Simulation summary

[Ba(C₂H₃O₂)(OH)(H₂O)₅] (solvent: water), dodecahedral, singlet, ligand bound by 2 carboxyl O; ligand, in any protonation state: acetate
functional: B3LYP-D4/C-PCM with 12 explicit outer waters
mean length of the Ba–O bonds to the ligand's carboxyl donors: 2.843 angstrom
average Ba–OH bond length: 2.685 angstrom
mean bond length ⟨Ba–Ow⟩: 2.872 angstrom
number of solute–outer water hydrogen bonds with the solute as donor: 9
nHB accepted from outer-shell waters: 6